* (CH3)3CNH2 adsorbed on C6H6-precovered Mo(110) with 1.7 C6H6 per nm², 1.75 nm² surface supercell: r2SCAN+rVV10//rev-vdW-DF2 (remark: the same calculation in rev-vdW-DF2 missed its lab check on clean surfaces) chemisorption or physisorption energy (negative if bound) -1.22 eV
* CH3CHCH2 adsorbed on the Si/Ti-terminated Ti5Si3(0001) surface: detailed balance with unit sticking on RPBE//rev-vdW-DF2 (remark: the same calculation in rev-vdW-DF2 missed its lab check on binding energies; the program warned about an electronic state) log₁₀ of the desorption rate coefficient in s⁻¹ at 200 °C 8.6, log₁₀ of the desorption rate coefficient in s⁻¹ at 300 °C 10.1, log₁₀ of the desorption rate coefficient in s⁻¹ at 400 °C 11.2